DFT results

When AuBiIn (space group C2/m) is calculated with r²SCAN+rVV10, the field gradient Vzz (In) is 3.86 ×10²¹ V/m², the field gradient's asymmetry (In) is 0.02, the quadrupole coupling size (In) is 72.1 MHz, the highest NQR line (In) is 12.0 MHz, the field gradient Vzz (Bi) is 6.94 ×10²¹ V/m² and the field gradient's asymmetry (Bi) is 0.15.